{"compound": "(0001)-oriented Mo2Ti3 surface", "space_group": "R-3m, no. 166", "system": "9.1 Å film", "method": "r2SCAN+SOC", "workfunction [eV]": 3.71}
{"compound": "Nb2WMo8", "space_group": "C2/m", "system": "(001) surface, 6.8 Å film", "method": "PBEsol", "workfunction [eV]": 3.81}
{"compound": "(110)-oriented AuPd3Cr surface", "space_group": "C2/c, no. 15", "system": "8.6 Å film", "method": "r2SCAN", "remark": "not the ground state", "workfunction [eV]": 4.83}
{"compound": "(010)-oriented WTa5 surface", "space_group": "Cmmm, no. 65", "system": "20.8 Å film", "method": "HSE06", "workfunction [eV]": 4.98}
{"compound": "(010)-oriented Rh3Ir2 surface", "space_group": "P2_1/m, no. 11", "system": "7.6 Å film", "method": "TM", "workfunction [eV]": 5.32}
{"compound": "(110)-oriented Al3CuAg4 surface", "space_group": "P2/m, no. 10", "system": "9.8 Å film", "method": "PBEsol", "workfunction [eV]": 4.57}
{"compound": "Y3Sb2Te", "system": "(10-10)-cut slab, about 11 Å thick ({211} on the underlying cubic axes), with Lu for the outermost Y", "method": "PBEsol", "workfunction [eV]": 4.06}
{"compound": "(10-10)-oriented Ni3V surface", "space_group": "P6_3/mmc, no. 194", "system": "8.5 Å film", "method": "HSE06", "workfunction [eV]": 4.84}
{"compound": "La3AuAg3", "space_group": "Imm2", "system": "(100) surface, 5.6 Å film", "method": "optPBE-vdW", "workfunction [eV]": 3.50}
{"compound": "(100)-oriented CuNiNb6 surface", "space_group": "I4/mmm, no. 139", "system": "9.3 Å film", "method": "HISS", "workfunction [eV]": 4.38}
{"compound": "(010)-oriented Rh5W surface", "space_group": "Amm2, no. 38", "system": "5.4 Å film", "method": "r2SCAN", "workfunction [eV]": 4.61}
{"compound": "(101)-oriented Co5BSi2 surface", "space_group": "I4/mcm, no. 140", "system": "3.8 Å film", "method": "r2SCAN", "workfunction [eV]": 4.63}
{"compound": "(001)-oriented InRh4Se8 surface", "space_group": "F-43m, no. 216", "system": "15.8 Å film", "method": "r2SCAN", "workfunction [eV]": 5.42}
{"compound": "(100)-oriented Al4CuNiRu2 surface", "space_group": "I4mm, no. 107", "system": "4.0 Å film", "method": "HSE06", "workfunction [eV]": 4.74}
{"compound": "(010)-oriented Ru5Cr surface", "space_group": "Cm, no. 8", "system": "4.0 Å film", "method": "r2SCAN", "workfunction [eV]": 4.39}
{"compound": "(100)-oriented Ni2PtFe3 surface", "space_group": "Cmmm, no. 65", "system": "5.4 Å film", "method": "LDA", "workfunction [eV]": 4.86}
{"compound": "(10-10)-oriented hexagonal chromium heminitride surface", "system": "12.3 Å film", "method": "LDA", "workfunction [eV]": 4.22, "expt.": "Cr2N (P-31m): work function 3.45 eV (film, 298 K, ion-plasma coating on steel, glow-discharge cleaned, contact potential difference)"}
{"compound": "Sc2Cu2Sn", "space_group": "Cmmm", "system": "(110) surface, 7.9 Å film", "method": "LDA", "workfunction [eV]": 3.52}
{"compound": "Sc4SnBiN2", "space_group": "P-6m2", "system": "(11-20) surface, 8.3 Å film", "method": "r2SCAN+D3(BJ)", "workfunction [eV]": 3.48}
{"compound": "(111)-oriented Al2Y6O surface", "space_group": "Fm-3m, no. 225", "system": "10.9 Å film", "method": "HSE06", "workfunction [eV]": 3.56}
{"compound": "(110)-oriented Ag5Zr surface", "space_group": "P4/mmm, no. 123", "system": "6.2 Å film", "method": "PBEsol", "workfunction [eV]": 4.23}
{"compound": "NbAuSe2", "space_group": "P63/mmc", "system": "(11-20) surface, 8.5 Å film", "method": "PBEsol", "workfunction [eV]": 4.46}
{"compound": "(010)-oriented TaHf5C6 surface", "space_group": "C2/m, no. 12", "system": "9.7 Å film", "method": "HSE06", "workfunction [eV]": 3.16}
{"compound": "(010)-oriented TiTa4C5 surface", "space_group": "Immm, no. 71", "system": "6.6 Å film", "method": "PBEsol", "workfunction [eV]": 3.56}